First-principles data

At the vdW-DF3-opt2 level, Hf4 In5 Zn1 (P4/mmm) shows an E_f of -0.1 eV atom⁻¹.
According to DFT (r2SCAN), Au1 Eu1 F1 Te1 (P4/nmm) has an E_f of -2.0 eV atom⁻¹.
At the DFT (LDA) level, B2 K1 O6 Sb1 (R-3) (remark: doubtful: it includes the strain energy of another functional's geometry) shows an E_f of -2.3 eV atom⁻¹.
According to r2SCAN+rVV10, Se3 Y8 (R-3m) has an E_f of -1.1 eV atom⁻¹.
At the DFT (PBEsol) level, Al1 Co5 Nb1 Ti1 (Pmm2) shows an E_f of -0.4 eV atom⁻¹.
According to mBEEF, Al6 La1 Lu1 Mn2 (Fm-3m) has an E_f of -0.2 eV atom⁻¹.
According to r2SCAN+rVV10, Re1 S2 Se6 Sn3 (P3m1) has an E_f of -0.3 eV atom⁻¹.
According to DFT (PBEsol), Ni1 Pd1 S4 Sr2 (C2/m) has an E_f of -1.2 eV atom⁻¹.
According to RPA@r2SCAN, B2 Co1 O6 Sn1 (R-3) has an E_f of -2.1 eV atom⁻¹.
At the DFT (LDA) level, B3 Cr1 (R-3m) (remark: doubtful: it includes the strain energy of another functional's geometry) shows an E_f of -0.3 eV atom⁻¹.
According to DFT (PBEsol), Cu3 Pd5 (P4/mmm) has an E_f of -0.1 eV atom⁻¹.
At the PET-MAD-S 1.6 (machine-learned potential) level, Au2 Hg1 S1 Se3 Si1 (Cm) shows an E_f of -0.2 eV atom⁻¹.
According to DFT (PBEsol), Au1 Co1 S2 (P2/c) has an E_f of -0.4 eV atom⁻¹.
At the PET-OMat-S (machine-learned potential) level, Cd1 Co2 Ga1 Ir2 Ti2 (P-4m2) shows an E_f of -0.4 eV atom⁻¹.
At the OFR2 level, Ag5 As1 Ga1 (P4/mmm) shows an E_f of 0.1 eV atom⁻¹.
According to DFT (PBEsol), Zr4PtGa (I422) has an E_f of -0.6 eV atom⁻¹.